| compound | space group | system | method | remark | result | measured |
|---|---|---|---|---|---|---|
| wurtzite AlN | P63mc | - | B3LYP | - | calculated lowest direct band-gap energy E_dir 5.981 eV | band gap = 6.02 eV |
| fluorite-type CoSi2 | Fm-3m, #225 | - | PW91 | - | minimum optical phonon frequency ω_min at the Γ point (imaginary modes negative) 319.3 1/cm | - |
| Sr2MnFeO6 | P4/mmm, #123 | ε_biax = +1.5% in the (001) plane | r2SCAN+rVV10 | - | maximum spin magnetic moment on a single atom 3.272 μ_B | - |
| CdCl2-type NiCl2 | - | - | LDA | - | hole effective mass mh* harmonically averaged over directions 1.220 m_e; maximum spin magnetic moment on a single atom 1.415 μ_B | ordered moment = 2.11 μB (CdCl2 type, for Ni) |
| IrWO5 | Amm2, #38 | +2% strain applied along the [010] axis | r2SCAN | - | distance from O to its farthest first-shell neighbor 2.072 angstrom; average transverse strain -0.305 % | - |
| LiSbO2 | P4mm, #99 | +1.6% strain applied along the [110] axis | HSE06@PBE | doubtful: the step to a band edge, which was taken from another method's bands, may not hold here | calculated band-gap energy 1.8 eV | - |
| SnWO5 | Cm, #8 | - | PBEsol | - | calculated band-gap energy 2.1 eV | - |
| AuCuPb4Sn4 | C2, #5 | - | PBE | - | formation energy per atom 0.0 eV/atom | - |